First-principles data

formula  symmetry  case  functional  remark  net spin moment of the cell [μB]  largest spin moment on one atom [μB]
Mg3ZnO4  Pm-3m, no. 221  Ag_Zn center, 1 out of 4  DFT (LDA)  doubtful  0.409  0.121